Computed values

| crystal | symmetry | functional | calculated least direct gap by G0W0 with spin-orbit coupling [eV] | calculated excess of the least direct gap over the band gap by G0W0 with spin-orbit coupling [eV] |
|---|---|---|---|---|
| NbVO5 | Pnma | G0W0 from r2SCAN (with r2SCAN's spin-orbit coupling added) | 3.54 | 0.04 |
| RbYCdS3 | Cmcm | G0W0 from r2SCAN (with r2SCAN's spin-orbit coupling added) | 4.28 | 0.00 |
| silver orthosilicate (Ag4SiO4) | P42/n | G0W0 from r2SCAN (with r2SCAN's spin-orbit coupling added) | 2.56 | 0.55 |
| In2TeSe4 | C2/m | G0W0 from r2SCAN (with r2SCAN's spin-orbit coupling added) | 1.98 | 0.44 |
| Bi6TeO12 | R-3 | G0W0 from r2SCAN (with r2SCAN's spin-orbit coupling added) | 3.80 | 0.24 |
| BaRh2Si9 | C2/c | G0W0 from r2SCAN (with r2SCAN's spin-orbit coupling added) | 0.53 | 0.17 |
| Ag2MgTe2 | P-3m1 | G0W0 from r2SCAN (with r2SCAN's spin-orbit coupling added) | 1.38 | 0.00 |
| KHC5O4S2 | P21/c | G0W0 from r2SCAN | 3.18 | 0.00 |
| Sr2AuSb | Fm-3m | G0W0 from r2SCAN (with r2SCAN's spin-orbit coupling added) | 0.80 | 0.00 |
| ordered PbSe0.25S0.75 | R-3m | G0W0 from r2SCAN (with r2SCAN's spin-orbit coupling added) | 0.45 | 0.00 |
| ordered ZnSe0.8S0.2 | I-4 | G0W0 from r2SCAN (with r2SCAN's spin-orbit coupling added) | 2.80 | 0.00 |
| beta-NaFeO2-type magnesium silicon nitride | - | G0W0 from r2SCAN | 6.73 | 0.45 |
| Ag2HgGeTe3S | Cm | G0W0 from r2SCAN (with r2SCAN's spin-orbit coupling added) | 0.63 | 0.00 |
| Li2TiSiO5 | P4/nmm | G0W0 from r2SCAN | 6.80 | 0.36 |
| ordered Mg0.25Cd0.75Te | P-43m | G0W0 from r2SCAN (with r2SCAN's spin-orbit coupling added) | 2.06 | 0.00 |
| Au2GaAlSe4 | I-4 | G0W0 from r2SCAN (with r2SCAN's spin-orbit coupling added) | 0.62 | 0.00 |
| Cd2GeTe4 | I-4 | G0W0 from r2SCAN (with r2SCAN's spin-orbit coupling added) | 1.22 | 0.00 |
| Cs3VSe4 | I-43m | G0W0 from r2SCAN (with r2SCAN's spin-orbit coupling added) | 2.99 | 0.00 |
| AgMg2GaTe4 | I-42m | G0W0 from r2SCAN (with r2SCAN's spin-orbit coupling added) | 2.37 | 0.00 |
| pyrite-type CdSe2 | Pa-3 | G0W0 from r2SCAN (with r2SCAN's spin-orbit coupling added) | 1.85 | 0.24 |
| Zn2SiSe4 | I-4 | G0W0 from r2SCAN (with r2SCAN's spin-orbit coupling added) | 3.06 | 0.00 |
| In2TeS4 | I4/m | G0W0 from r2SCAN (with r2SCAN's spin-orbit coupling added) | 2.96 | 0.31 |
| W2NCl9 | P21/c | G0W0 from r2SCAN (with r2SCAN's spin-orbit coupling added) | 2.93 | 0.00 |
| GeAs4Te7 | P-3m1 | G0W0 from r2SCAN (with r2SCAN's spin-orbit coupling added) | 0.57 | 0.17 |